polar orthorhombic (Pca21) ZrO₂ with Ga on 3.12% of the cation sites and V on 3.12% of the cation sites, stress-free, single Zr₃₀GaVO₆₄ special quasirandom structure, collective polarization reversal through the Pbcm intermediate with oxygen crossing the cation planes / LDA (remark: the same calculation in r2SCAN+rVV10 missed its lab check; real films switch at far lower fields) / forward-switching intrinsic E_c, from the steepest gradient of the energy–polarization path: 12.6 MV/cm / intrinsic coercive field from max. dE/dP along the path, backward switching: 12.6 MV/cm
Zn-Ti co-doped wurtzite AlN with 8.33% Zn and 8.33% Ti on the cation sites, Al₄₀Zn₄Ti₄N₄₈ SQS (one configuration), (0001) film strained biaxially by -1%, homogeneous +P to -P or reverse switching through the layered hexagonal structure / PBEsol (remark: the same calculation in r2SCAN+rVV10 missed its lab check; real films switch at far lower fields) / forward-switching intrinsic E_c, from the steepest gradient of the energy–polarization path: 32.8 MV/cm / intrinsic coercive field from max. dE/dP along the path, backward switching: 32.1 MV/cm
wurtzite Al₀.₇₅Sc₀.₂₅N in which Ti replaces 8.33% of the cations and C replaces 8.33% of the anions, zero stress, one Al₃₂Sc₁₂Ti₄C₄N₄₄ SQS supercell, coherent switching path through the planar layered-hexagonal structure / PBEsol (remark: the same calculation in r2SCAN+rVV10 missed its lab check; real films switch at far lower fields) / forward-switching intrinsic E_c, from the steepest gradient of the energy–polarization path: 9.2 MV/cm / intrinsic coercive field from max. dE/dP along the path, backward switching: 6.4 MV/cm
ZrO₂ in the polar orthorhombic (Pca2₁) phase with anion-site N (3.12%) and compensating vacancies on 1.56% of the O sites, biaxially strained (0%) (001) film, Zr₃₂O₆₁N₂ cell, single-domain reversal with the polar and non-polar spacer layers swapping roles / r²SCAN+rVV10 (remark: this method missed its lab check; real films switch at far lower fields) / forward-switching intrinsic E_c, from the steepest gradient of the energy–polarization path: 8.8 MV/cm / intrinsic coercive field from max. dE/dP along the path, backward switching: 5.2 MV/cm